DFT results

interstitial O at the asymmetric 35.4° grain boundary (1 -4 1)/(-11 -4 5) (Σ27) in fcc Ir, site ranked 88 of 123 from the most stable by a learned potential, 1.06 solute atoms per nm² by PBEsol (remark: not checked against measurements) => E_seg relative to the most stable site in bulk Ir (negative if bound) -0.26 eV